Simulation summary

Q: What does PBEsol on HSE06 geometries give for a Si vacancy (charge -1; spin moment 1 μB; 1.0 Å into the Si from the interface; nearest its centre are O at 1.5 Å, Si at 2.1 Å and Si at 2.2 Å) in a stack of Si(110) with an overlayer of SiO$_2$ (remark: atoms' shifts narrowly missed their lab check; one small model of the interface)?
A: The defect-induced O 1s BE shift in the initial-state approximation (one atom, 1.5 Å from the defect center) is -0.15 eV, the defect-induced Si 2p BE shift in the initial-state approximation (one atom, 2.1 Å from the defect center) is -0.65 eV, the defect-induced Si 2p BE shift in the initial-state approximation (one atom, 2.2 Å from the defect center) is -0.38 eV, the defect-induced Si 2p BE shift in the initial-state approximation (one atom, 2.4 Å from the defect center) is 0.42 eV, the defect-induced Si 2p BE shift in the initial-state approximation (one atom, 2.9 Å from the defect center) is -0.12 eV and the defect-induced O 1s BE shift in the initial-state approximation (one atom, 3.3 Å from the defect center) is -0.30 eV.

Q: What does PBEsol on HSE06 geometries give for interstitial H (charge +1; 6.7 Å into the amorphous SiO2 from the interface; nearest its centre are H at 0.0 Å, O at 1.0 Å and O at 2.3 Å) in a stack of HfO$_2$ (monoclinic, (001) orientation) on SiO$_2$ (amorphous) (remark: atoms' shifts narrowly missed their lab check; one small model of the interface)?
A: The defect-induced O 1s BE shift in the initial-state approximation (one atom, 3.7 Å from the defect center) is 0.65 eV.

Task: estimate the PBEsol on HSE06 geometries result for an O vacancy (charge 0; 5.5 Å into the amorphous SiO2 from the interface; nearest its centre are Si at 1.3 Å, Si at 1.4 Å and O at 2.4 Å) in a stack of SiO$_2$ on Si$_{0.75}$Ge$_{0.25}$(110) biaxially strained to the Si lattice constant (remark: atoms' shifts narrowly missed their lab check; one small model of the interface).
Answer: defect-induced O 1s BE shift in the initial-state approximation (one atom, 4.0 Å from the defect center) 0.01 eV

Task: estimate the PBEsol on HSE06 geometries result for interstitial C (charge 0; 1.0 Å into the amorphous SiO2 from the interface at the Si face (0001) of 4H-SiC; nearest its centre are C at 0.0 Å, H at 1.1 Å and O at 1.5 Å) in a stack of SiO$_2$/4H-SiC structure with polar interfaces (remark: atoms' shifts narrowly missed their lab check; one small model of the interface; a bond of the stack has broken).
Answer: initial-state contribution to the defect-induced O 1s binding-energy shift ΔE$_B$ of an individual atom 2.8 Å from the defect center (algebraically lower of 2 distinct shifts at that distance) -0.10 eV, defect-induced initial-state O 1s binding-energy shift for one atom 2.8 Å from the defect center (higher-valued of 2 site types at that distance) -0.02 eV, defect-induced O 1s BE shift in the initial-state approximation (one atom, 2.9 Å from the defect center) 0.11 eV, defect-induced O 1s BE shift in the initial-state approximation (one atom, 3.2 Å from the defect center) 0.02 eV, defect-induced Si 2p BE shift in the initial-state approximation (one atom, 3.2 Å from the defect center) -0.02 eV and defect-induced C 1s BE shift in the initial-state approximation (one atom, 3.2 Å from the defect center) -0.08 eV

Task: estimate the PBEsol on HSE06 geometries result for an O vacancy with added N (charge +3; spin moment 2 μB; 2.2 Å into the amorphous Al2O3 from the interface; nearest its centre are N at 0.0 Å, O at 1.2 Å and Al at 2.0 Å) in a stack of non-crystalline Al$_2$O$_3$ layer over a non-crystalline InGaZnO$_4$ underlayer (remark: atoms' shifts narrowly missed their lab check; one small model of the interface; includes a wider rearrangement of the stack; atoms move off their sites).
Answer: initial-state ΔBE(O 1s) due to the defect (single atom, highest ΔBE of 4 site types 2.8 Å from defect center) 0.87 eV, defect-induced Al 2p BE shift in the initial-state approximation (one atom, 2.8 Å from the defect center) 1.01 eV, defect-induced O 1s BE shift in the initial-state approximation (one atom, 2.9 Å from the defect center) 1.07 eV, defect-induced O 1s BE shift in the initial-state approximation (one atom, 3.2 Å from the defect center) 0.83 eV, initial-state contribution to the defect-induced Al 2p binding-energy shift ΔE$_B$ of an individual atom 3.2 Å from the defect center (algebraically lower of 2 distinct shifts at that distance) 0.34 eV and defect-induced initial-state Al 2p binding-energy shift for one atom 3.2 Å from the defect center (higher-valued of 2 site types at that distance) 0.66 eV

Task: estimate the PBEsol on HSE06 geometries result for an O vacancy (charge +2; 1.2 Å into the amorphous SiO2 from the interface at the Ga face (0001) of GaN; nearest its centre are Ga at 2.3 Å, O at 2.4 Å and Si at 2.9 Å) in a stack of SiO$_2$/GaN stack with interfaces on the polar GaN faces (remark: atoms' shifts narrowly missed their lab check; one small model of the interface; atoms move off their sites).
Answer: defect-induced O 1s BE shift in the initial-state approximation (one atom, 3.6 Å from the defect center) 0.80 eV, defect-induced Si 2p BE shift in the initial-state approximation (one atom, 3.6 Å from the defect center) 0.63 eV, defect-induced O 1s BE shift in the initial-state approximation (one atom, 3.7 Å from the defect center) 0.64 eV and defect-induced Ga 2p BE shift in the initial-state approximation (one atom, 3.9 Å from the defect center) 0.65 eV

Q: What does PBEsol on HSE06 geometries give for an O vacancy (charge 0; 0.6 Å into the amorphous Al2O3 from the interface; nearest its centre are Si at 1.5 Å, Al at 1.6 Å and O at 2.5 Å) in a stack of non-crystalline Al$_2$O$_3$ layer over a non-crystalline SiO$_2$ underlayer (remark: atoms' shifts narrowly missed their lab check; one small model of the interface)?
A: The initial-state ΔBE(O 1s) due to the defect (single atom, highest ΔBE of 3 site types 2.7 Å from defect center) is 0.29 eV, the initial-state ΔBE(O 1s) due to the defect (avg. of 2 atoms, 2.8 Å from defect center) is -0.09 eV, the defect-induced O 1s BE shift in the initial-state approximation (one atom, 3.0 Å from the defect center) is 0.18 eV, the defect-induced Si 2p BE shift in the initial-state approximation (one atom, 3.1 Å from the defect center) is 0.12 eV, the defect-induced Al 2p BE shift in the initial-state approximation (one atom, 3.4 Å from the defect center) is -0.08 eV and the defect-induced O 1s BE shift in the initial-state approximation (one atom, 3.6 Å from the defect center) is 0.05 eV.

Task: estimate the PBEsol on r2SCAN geometries result for C on O's site (1.4 Å outside the electrode's outer plane that the polarization points away from; nearest its centre are C at 0.0 Å, Ti at 2.1 Å and Ti at 2.1 Å) in a stack of orthorhombic Hf$_{0.5}$Zr$_{0.5}$O$_2$ capacitor with TiN(111) electrodes and an excess of 5.6 oxygen atoms per nm² (remark: atoms' shifts narrowly missed their lab check; one small model of the interface; the oxide has a head-to-head domain wall).
Answer: initial-state ΔBE(O 1s) due to the defect (avg. of 3 atoms, 3.0 Å from defect center) -0.10 eV, initial-state ΔBE(N 1s) due to the defect (avg. of 2 atoms, 3.0 Å from defect center) -0.04 eV, defect-induced N 1s BE shift in the initial-state approximation (one atom, 3.1 Å from the defect center) -0.01 eV and initial-state ΔBE(O 1s) due to the defect (avg. of 4 atoms, 3.1 Å from defect center) -0.08 eV

Q: What does PBEsol on r2SCAN geometries give for Ti on Hf's site (3.3 Å into the monoclinic HfO2(010) from the electrode's outer plane; nearest its centre are Ti at 0.0 Å, O at 1.8 Å and O at 1.8 Å) in a stack of (010)-oriented monoclinic HfO$_2$ between two (001)-oriented TiN electrodes (remark: atoms' shifts narrowly missed their lab check; one small model of the interface; the stack has a lower, rebuilt form; includes a wider rearrangement of the stack)?
A: The initial-state contribution to the defect-induced O 1s binding-energy shift ΔE$_B$ of an individual atom 1.8 Å from the defect center (algebraically lower of 2 distinct shifts at that distance) is 0.20 eV, the defect-induced initial-state O 1s binding-energy shift for one atom 1.8 Å from the defect center (higher-valued of 2 site types at that distance) is 0.72 eV, the defect-induced O 1s BE shift in the initial-state approximation (one atom, 1.9 Å from the defect center) is 0.19 eV, the defect-induced O 1s BE shift in the initial-state approximation (one atom, 2.0 Å from the defect center) is 0.12 eV, the defect-induced O 1s BE shift in the initial-state approximation (one atom, 2.2 Å from the defect center) is -0.10 eV and the defect-induced O 1s BE shift in the initial-state approximation (one atom, 2.9 Å from the defect center) is -0.03 eV.

Task: estimate the PBEsol on HSE06 geometries result for C on O's site with added H (charge +4; spin moment 1 μB; 1.0 Å into the amorphous InGa3Zn2O8 from the interface; nearest its centre are O at 1.2 Å, O at 1.9 Å and C at 2.0 Å) in a stack of non-crystalline HfO$_2$ layer over a non-crystalline InGa$_3$Zn$_2$O$_8$ underlayer (remark: atoms' shifts narrowly missed their lab check; one small model of the interface; includes a wider rearrangement of the stack; atoms move off their sites; a lower structure may be missing).
Answer: defect-induced O 1s BE shift in the initial-state approximation (one atom, 1.2 Å from the defect center) 3.60 eV, defect-induced O 1s BE shift in the initial-state approximation (one atom, 1.9 Å from the defect center) 1.08 eV, defect-induced Zn 2p BE shift in the initial-state approximation (one atom, 2.4 Å from the defect center) 0.76 eV, defect-induced Ga 2p BE shift in the initial-state approximation (one atom, 2.5 Å from the defect center) 0.81 eV, defect-induced Zn 2p BE shift in the initial-state approximation (one atom, 2.9 Å from the defect center) 1.17 eV and defect-induced In 3d BE shift in the initial-state approximation (one atom, 3.1 Å from the defect center) 0.67 eV

Task: estimate the PBEsol on HSE06 geometries result for an O vacancy with added 2 H (charge +4; 0.1 Å into the amorphous InGaZn4O7 from the interface; nearest its centre are O at 1.6 Å, Zn at 1.8 Å and O at 2.0 Å) in a stack of amorphous Al2O3 on amorphous InGaZn4O7 (remark: atoms' shifts narrowly missed their lab check; one small model of the interface; includes a wider rearrangement of the stack; the passivant doesn't stay bonded at the defect).
Answer: defect-induced O 1s BE shift in the initial-state approximation (one atom, 1.6 Å from the defect center) 2.03 eV, defect-induced Zn 2p BE shift in the initial-state approximation (one atom, 1.8 Å from the defect center) 1.99 eV, defect-induced O 1s BE shift in the initial-state approximation (one atom, 2.0 Å from the defect center) 2.31 eV, defect-induced Al 2p BE shift in the initial-state approximation (one atom, 2.0 Å from the defect center) 1.87 eV, defect-induced Zn 2p BE shift in the initial-state approximation (one atom, 2.3 Å from the defect center) 1.34 eV and defect-induced O 1s BE shift in the initial-state approximation (one atom, 2.6 Å from the defect center) 1.71 eV

Task: estimate the PBEsol on HSE06 geometries result for an O vacancy (charge 0; 3.1 Å into the amorphous Al2O3 from the interface; nearest its centre are Al at 1.4 Å, Al at 1.6 Å and O at 2.4 Å) in a stack of non-crystalline ZrO$_2$ layer over a non-crystalline Al$_2$O$_3$ underlayer (remark: atoms' shifts narrowly missed their lab check; one small model of the interface; includes a wider rearrangement of the stack).
Answer: defect-induced initial-state O 1s binding-energy shift for one atom 2.6 Å from the defect center (higher-valued of 2 site types at that distance) 0.13 eV, defect-induced O 1s BE shift in the initial-state approximation (one atom, 2.7 Å from the defect center) -0.11 eV, defect-induced Al 2p BE shift in the initial-state approximation (one atom, 2.8 Å from the defect center) -0.17 eV, defect-induced O 1s BE shift in the initial-state approximation (one atom, 2.9 Å from the defect center) -0.04 eV, defect-induced O 1s BE shift in the initial-state approximation (one atom, 3.0 Å from the defect center) -0.99 eV and defect-induced O 1s BE shift in the initial-state approximation (one atom, 3.1 Å from the defect center) 0.08 eV

Task: estimate the PBEsol on HSE06 geometries result for Mg on Ga's site with added H (charge 0; 4.3 Å into the amorphous InGaZnO4 from the interface; nearest its centre are O at 1.1 Å, H at 1.5 Å and Mg at 1.5 Å) in a stack of bilayer model 2 of a-SiO$_2$ on top of a-InGaZnO$_4$ (remark: atoms' shifts narrowly missed their lab check; one small model of the interface).
Answer: defect-induced O 1s BE shift in the initial-state approximation (one atom, 3.6 Å from the defect center) 0.21 eV, defect-induced Zn 2p BE shift in the initial-state approximation (one atom, 3.8 Å from the defect center) 0.29 eV, defect-induced Zn 2p BE shift in the initial-state approximation (one atom, 4.2 Å from the defect center) -0.15 eV, defect-induced In 3d BE shift in the initial-state approximation (one atom, 4.2 Å from the defect center) 0.11 eV and defect-induced O 1s BE shift in the initial-state approximation (one atom, 4.5 Å from the defect center) -0.03 eV

Task: estimate the PBEsol on HSE06+D3(BJ) geometries result for an O dangling bond (backed by one Hf) (charge -1; 2.0 Å into the amorphous HfO2 from the interface; nearest its centre are O at 0.0 Å, Hf at 1.9 Å and Hf at 2.1 Å) in a stack of non-crystalline HfO$_2$ on top of a single MoS$_2$ monolayer (remark: atoms' shifts narrowly missed their lab check; one small model of the interface).
Answer: defect-induced O 1s BE shift in the initial-state approximation (one atom, 2.9 Å from the defect center) -0.18 eV, defect-induced O 1s BE shift in the initial-state approximation (one atom, 3.0 Å from the defect center) -0.14 eV, initial-state contribution to the defect-induced O 1s binding-energy shift ΔE$_B$ of an individual atom 3.4 Å from the defect center (algebraically lower of 2 distinct shifts at that distance) -0.23 eV, defect-induced initial-state O 1s binding-energy shift for one atom 3.4 Å from the defect center (higher-valued of 2 site types at that distance) -0.16 eV, defect-induced Hf 4f BE shift in the initial-state approximation (one atom, 3.4 Å from the defect center) -0.32 eV and initial-state contribution to the defect-induced Hf 4f binding-energy shift ΔE$_B$ of an individual atom 3.6 Å from the defect center (algebraically lower of 2 distinct shifts at that distance) -0.45 eV

Q: What does PBEsol on HSE06 geometries give for a Si dangling bond (backed by three Si) (charge 0; spin moment 1 μB; 0.6 Å into the Si from the interface; nearest its centre are Si at 0.0 Å, Si at 2.3 Å and Si at 2.3 Å) in a stack of Si(001) with an overlayer of HfSiO$_4$ (remark: atoms' shifts narrowly missed their lab check; one small model of the interface)?
A: The defect-induced O 1s BE shift in the initial-state approximation (one atom, 4.1 Å from the defect center) is 0.01 eV and the defect-induced O 1s BE shift in the initial-state approximation (one atom, 4.3 Å from the defect center) is 0.01 eV.

Q: What does PBEsol on HSE06 geometries give for an As dangling bond (backed by one Al, one Ga and one In) (charge -1; 0.8 Å into the In0.5Ga0.5As from the interface; nearest its centre are As at 0.0 Å, Ga at 2.5 Å and Al at 2.5 Å) in a stack of Al$_2$O$_3$ on the As-terminated In$_{0.5}$Ga$_{0.5}$As(001) surface (remark: atoms' shifts narrowly missed their lab check; one small model of the interface; the alloy is an ordered stand-in)?
A: The initial-state contribution to the defect-induced O 1s binding-energy shift ΔE$_B$ of an individual atom 3.4 Å from the defect center (algebraically lower of 2 distinct shifts at that distance) is -0.36 eV, the defect-induced initial-state O 1s binding-energy shift for one atom 3.4 Å from the defect center (higher-valued of 2 site types at that distance) is -0.28 eV, the defect-induced O 1s BE shift in the initial-state approximation (one atom, 3.6 Å from the defect center) is -0.22 eV, the defect-induced O 1s BE shift in the initial-state approximation (one atom, 3.7 Å from the defect center) is -0.17 eV, the defect-induced As 3d BE shift in the initial-state approximation (one atom, 3.8 Å from the defect center) is -0.20 eV and the defect-induced Al 2p BE shift in the initial-state approximation (one atom, 3.8 Å from the defect center) is -0.14 eV.

Task: estimate the PBEsol on HSE06 geometries result for an O vacancy with added 2 F (charge 0; 1.2 Å into the amorphous Al2O3 from the interface at the N face (000-1) of Al0.25Ga0.75N; nearest its centre are F at 1.0 Å, F at 1.2 Å and Al at 1.7 Å) in a stack of Al$_{0.25}$Ga$_{0.75}$N(0001)–Al$_2$O$_3$ interface structure (remark: atoms' shifts narrowly missed their lab check; one small model of the interface; the glass has partly ordered).
Answer: defect-induced O 1s BE shift in the initial-state approximation (one atom, 3.3 Å from the defect center) 0.00 eV, initial-state contribution to the defect-induced Al 2p binding-energy shift ΔE$_B$ of an individual atom 3.3 Å from the defect center (algebraically lower of 2 distinct shifts at that distance) 0.06 eV, defect-induced initial-state Al 2p binding-energy shift for one atom 3.3 Å from the defect center (higher-valued of 2 site types at that distance) 0.27 eV, defect-induced O 1s BE shift in the initial-state approximation (one atom, 3.4 Å from the defect center) -0.34 eV, defect-induced O 1s BE shift in the initial-state approximation (one atom, 3.6 Å from the defect center) 0.13 eV and defect-induced Al 2p BE shift in the initial-state approximation (one atom, 3.7 Å from the defect center) 0.15 eV

Task: estimate the PBEsol on HSE06 geometries result for an O vacancy with added 2 H (charge +4; 0.3 Å into the amorphous In2O3 from the interface; nearest its centre are O at 1.7 Å, Hf at 1.9 Å and O at 2.0 Å) in a stack of amorphous HfO2 on amorphous In2O3 (remark: atoms' shifts narrowly missed their lab check; one small model of the interface; includes a wider rearrangement of the stack; atoms move off their sites; the passivant doesn't stay bonded at the defect).
Answer: defect-induced O 1s BE shift in the initial-state approximation (one atom, 3.0 Å from the defect center) 0.28 eV, initial-state contribution to the defect-induced O 1s binding-energy shift ΔE$_B$ of an individual atom 3.2 Å from the defect center (algebraically lower of 2 distinct shifts at that distance) 0.13 eV, defect-induced initial-state O 1s binding-energy shift for one atom 3.2 Å from the defect center (higher-valued of 2 site types at that distance) 1.40 eV, defect-induced Hf 4f BE shift in the initial-state approximation (one atom, 3.2 Å from the defect center) 0.24 eV, defect-induced In 3d BE shift in the initial-state approximation (one atom, 3.3 Å from the defect center) 0.40 eV and initial-state ΔBE(O 1s) due to the defect (avg. of 2 atoms, 3.6 Å from defect center) 0.52 eV

Q: What does PBEsol on HSE06 geometries give for an N vacancy (charge +1; 3.0 Å into the amorphous Si4O5N2 from the interface; nearest its centre are O at 0.1 Å, Si at 1.8 Å and Si at 1.8 Å) in a stack of Si(001) with an overlayer of Si$_4$O$_5$N$_2$ (remark: atoms' shifts narrowly missed their lab check; one small model of the interface; atoms move off their sites)?
A: The defect-induced O 1s BE shift in the initial-state approximation (one atom, 0.1 Å from the defect center) is 2.94 eV, the initial-state Si 2p core-level shift (CLS) in binding energy due to the defect for a single atom at 1.8 Å from its centre (3rd highest in value of 3 inequivalent sites there) is 1.07 eV, the defect-induced chemical shift of the silicon 2p binding energy (initial state, one atom, 2nd highest value among 3 environments at 1.8 Å from the defect centre) is 1.39 eV, the initial-state ΔBE(Si 2p) due to the defect (single atom, highest ΔBE of 3 site types 1.8 Å from defect center) is 1.49 eV, the initial-state ΔBE(O 1s) due to the defect (avg. of 2 atoms, 2.6 Å from defect center) is 1.00 eV and the defect-induced N 1s BE shift in the initial-state approximation (one atom, 2.6 Å from the defect center) is 0.95 eV.

Task: estimate the PBEsol on HSE06 geometries result for an O vacancy (charge +2; 0.4 Å into the orthorhombic Hf0.5Zr0.5O2 from the interface; nearest its centre are O at 1.6 Å, Hf at 2.2 Å and Zr at 2.3 Å) in a stack of orthorhombic Hf0.5Zr0.5O2(100) on amorphous SiO2 (remark: atoms' shifts narrowly missed their lab check; one small model of the interface; the alloy is an ordered stand-in; atoms move off their sites).
Answer: defect-induced initial-state O 1s binding-energy shift for one atom 2.9 Å from the defect center (higher-valued of 2 site types at that distance) 0.60 eV, defect-induced O 1s BE shift in the initial-state approximation (one atom, 3.0 Å from the defect center) 0.46 eV, initial-state ΔBE(O 1s) due to the defect (avg. of 2 atoms, 3.1 Å from defect center) 0.49 eV, defect-induced Si 2p BE shift in the initial-state approximation (one atom, 3.2 Å from the defect center) 0.58 eV, defect-induced Si 2p BE shift in the initial-state approximation (one atom, 3.3 Å from the defect center) 0.61 eV and defect-induced O 1s BE shift in the initial-state approximation (one atom, 3.5 Å from the defect center) 0.25 eV

Task: estimate the PBEsol on r2SCAN geometries result for H on O's site (1.8 Å into the amorphous Al2O3 from the electrode's outer plane; nearest its centre are H at 0.0 Å, Al at 1.7 Å and Ti at 2.0 Å) in a stack of TiN(001)/amorphous Al$_2$O$_3$/TiN(001) with an excess of 5.2 O atoms nm⁻² (remark: atoms' shifts narrowly missed their lab check; one small model of the interface; the stack has a lower, rebuilt form).
Answer: initial-state contribution to the defect-induced O 1s binding-energy shift ΔE$_B$ of an individual atom 2.9 Å from the defect center (algebraically lower of 2 distinct shifts at that distance) -0.03 eV, defect-induced initial-state O 1s binding-energy shift for one atom 2.9 Å from the defect center (higher-valued of 2 site types at that distance) 0.08 eV, initial-state ΔBE(N 1s) due to the defect (avg. of 2 atoms, 2.9 Å from defect center) 0.11 eV, initial-state contribution to the defect-induced O 1s binding-energy shift ΔE$_B$ of an individual atom 3.0 Å from the defect center (algebraically lower of 2 distinct shifts at that distance) 0.04 eV, defect-induced initial-state O 1s binding-energy shift for one atom 3.0 Å from the defect center (higher-valued of 2 site types at that distance) 0.15 eV and defect-induced Ti 2p BE shift in the initial-state approximation (one atom, 3.3 Å from the defect center) 0.05 eV

Q: What does PBEsol on HSE06 geometries give for a Si dangling bond (backed by two Si and one Ge, a centre of the Pb family) with B in place of the Si (charge 0; 1.2 Å into the Si0.5Ge0.5 from the interface; nearest its centre are B at 0.0 Å, Si at 2.0 Å and Si at 2.0 Å) in a stack of SiO$_2$ on Si$_{0.5}$Ge$_{0.5}$(001) biaxially strained to the Si lattice constant (remark: atoms' shifts narrowly missed their lab check; one small model of the interface; the alloy is an ordered stand-in)?
A: The defect-induced O 1s BE shift in the initial-state approximation (one atom, 4.1 Å from the defect center) is -0.03 eV and the defect-induced O 1s BE shift in the initial-state approximation (one atom, 4.2 Å from the defect center) is -0.06 eV.